1. NaTaOCl4 in C2, -2.4% biaxial strain in the (100) plane, other dimensions held: MACE-MPA-0+D3(BJ) (machine-learned potential) lowest zone-center optical phonon frequency (negative if imaginary) -50.70 cm⁻¹
2. V5Pd in Cmmm: PET-OMAD-S (machine-learned potential) lowest zone-center optical phonon frequency (negative if imaginary) 141.5 cm⁻¹